Simulation summary

With r2SCAN+rVV10, we obtain for Li3Sb(100)/BeSe(100), lattice match 2 an ideal work of separation of 1.14 J m⁻², a shortest nearest-neighbour distance across the interface of 2.42 Å and an interfacial dipole shift of -2.10 eV. With r2SCAN+rVV10, we obtain for LaOBr(001)/Bi2Se3(0001) an ideal work of separation of 0.191 J m⁻², a shortest nearest-neighbour distance across the interface of 3.45 Å and an interfacial dipole shift of -0.0504 eV. Calculations on BaS(100)/BaTe(100) with r2SCAN+rVV10 yield an ideal work of separation of 0.347 J m⁻², a shortest nearest-neighbour distance across the interface of 3.38 Å and an interfacial dipole shift of -0.616 eV. With r2SCAN+rVV10, we obtain for P-3m1 MgCl2(0001) on I-42d CuGaS2(110), fit 2 an ideal work of separation of 0.166 J m⁻², a shortest nearest-neighbour distance across the interface of 3.39 Å and an interfacial dipole shift of -0.0159 eV. With r2SCAN+rVV10, we obtain for Pt(110)/AlP(110) (remark: this method failed a lab check: work of separation) an ideal work of separation of 3.48 J m⁻². Calculations on YGe(010)/MgBr2(0001) with r2SCAN+rVV10 (remark: this method failed a lab check: work of separation) yield an ideal work of separation of 0.287 J m⁻². With r2SCAN+rVV10, we obtain for CdTe(100)/monoclinic ZrO2(11-1) an ideal work of separation of 0.452 J m⁻², a shortest nearest-neighbour distance across the interface of 2.32 Å and an interfacial dipole shift of 0.684 eV. With r2SCAN+rVV10, we obtain for a W(110) coating on HfO2(001) (tetragonal zirconia type) (remark: this method failed a lab check: a work of adhesion's change between two substrates) an ideal work of separation of 2.15 J m⁻², a work of adhesion Wad (at most 2γ_metal) of 2.15 J m⁻² and a contact angle of 117 deg. Calculations on Fm-3m KCl(110) on P63/mmc MnTe(10-10) with r2SCAN+rVV10 yield an ideal work of separation of 0.164 J m⁻², a shortest nearest-neighbour distance across the interface of 3.51 Å and an interfacial dipole shift of -0.187 eV. With r2SCAN+rVV10, we obtain for Pt(111)/Cu3PSe4(010) (remark: this method failed a lab check: work of separation) an ideal work of separation of 1.81 J m⁻². Calculations on Al(100)/ZnO(10-10) with r2SCAN+rVV10 (remark: this method failed a lab check: work of separation) yield an ideal work of separation of 1.88 J m⁻². With r2SCAN+rVV10, we obtain for Fm-3m Al(111) on Fm-3m Na2Te(111) (remark: this method failed a lab check: work of separation) an ideal work of separation of 0.365 J m⁻². Calculations on RbLaSe2(11-20)/As2Te3(001) with r2SCAN+rVV10 yield an ideal work of separation of 0.449 J m⁻², a shortest nearest-neighbour distance across the interface of 2.57 Å and an interfacial dipole shift of -1.00 eV. Calculations on BeO(11-20)/GaSb(110) with r2SCAN+rVV10 yield an ideal work of separation of 0.207 J m⁻², a shortest nearest-neighbour distance across the interface of 3.10 Å and an interfacial dipole shift of 0.0315 eV. With r2SCAN+rVV10, we obtain for rhombohedral Al2O3(01-12)/SnO2(100), lattice match 2 an ideal work of separation of 1.76 J m⁻², a shortest nearest-neighbour distance across the interface of 1.83 Å and an interfacial dipole shift of -1.71 eV. With r2SCAN+rVV10, we obtain for Y5Si3(0001)/V3B2(110) an ideal work of separation of 3.45 J m⁻², a shortest nearest-neighbour distance across the interface of 2.42 Å and a junction contact potential of -1.33 eV.